When Ta2ZnSn (Pmmm) is calculated with PBE, the min. optical phonon freq. at Γ (imag. as negative) is -45.99 cm-1.

When Mg2Si (Fm-3m) is calculated with r²SCAN, the incompressibility is 58 GPa. In the lab, Mg2Si (Fm-3m) shows a bulk modulus of 55 GPa (Voigt average from measured stiffnesses).

We ran PBE on Pd5PtFeMn (Pmmm, #47) and found that its electronic density of states near the Fermi level (within about 0.2 eV) is 0.754 states/eV per atom, its spin polarization around the Fermi energy is -13.10 % and its max. atomic spin moment m_s is 3.897 Bohr magnetons.

We ran MACE-MPA-0 (machine-learned potential) on Zn2MgO3 (Cm, #8) and found that its ΔE vs. Imm2 order is -0.872 meV per atom.